DFT results

r2SCAN+rVV10 gives neutral V_O (site 3 of 4) in monoclinic AlGa2Li3O6 (Cm) (simulation box of 36 atoms) a theoretical widest gap in the density of states around E_F of 2.042 eV and a theoretical HOMO-LUMO gap of 2.042 eV.
SCAN gives Sn substituting for As in KAs4O6Br (P6/mmm) (1 in 12) a theoretical widest gap in the density of states around E_F of 1.993 eV and a theoretical HOMO-LUMO gap of 0.782 eV.